Simulation summary

r2SCAN run on Sc5Al3N8 (C2/m) finished: hole mass (harmonic mean over directions) = 0.438 m_e
PBEsol run on TaSb2VO10 (Amm2) finished: hole mass (harmonic mean over directions) = 2.076 m_e
r2SCAN run on TiGeSi2O8 (Immm), -1% biaxial strain in the (100) plane finished: hole mass (harmonic mean over directions) = 1.405 m_e, energy relative to the unstrained cell = 2.949 meV/atom, mean in-plane stress, positive in tension = -4.938 GPa
PBE run on SnSi2O6 (C2) (remark: doubtful) finished: hole mass (harmonic mean over directions) = 3.143 m_e